Simulation summary

crystal, space group, system, theory, remark, result
HfO2, Pca21, "Ti migration by the interstitial mechanism, path: the lowest for long-range travel along one line, charge +2", PBEsol, depends on the cell's size; a change of spin could lower the barrier; the supercell may bias an open shell's anisotropy; not checked against measurements, "biaxial strain sensitivity of the activation energy for migration, (001) plane, tension positive -42 meV/%; strain derivative of the migration barrier for uniaxial stress along [100] (tensile strain positive) -34 meV/%"
junction of two fcc Rh(111) electrodes with 3.6 S atoms per nm² between them, -, "listed from the bottom up, close-packed rows parallel, the two leads aligned", PBEsol + Landauer transport, the same calculation in r2SCAN missed its lab check on sharp joins of pure metals; an idealized interface, specific resistance (resistance × area) 0.298 fΩ m²; electron reflection coefficient R (mean) 39.2 %; specific Landauer conductance (per unit area) 1.317 ×10¹⁵ S/m²
model 2 of the a-SiO₂/a-InGaZnO₄ interface with a nearby O vacancy and added Cl, -, 3.2 Å into the amorphous InGaZnO4 from interface 1, HISS, one site in one model; a nearby site is lower; a lower state of another sort isn't counted; a lower structure may be missing; not checked against measurements, "binding energy Eb referenced to an isolated Cl atom, positive for a bound state, for the Fermi level at the valence band maximum of amorphous InGaZnO₄ 0.99 eV; detachment energy of chlorine as a free atom when the Fermi level lies at midgap of amorphous InGaZnO₄ 2.77 eV"
isolated Co adatom on clean β-Mo₂N(001), -, -, r²SCAN+rVV10, this method missed its lab check on metal adatoms; the slab's magnetism may be an artefact, adsorption energy relative to the free atom (negative = bound) -3.762 eV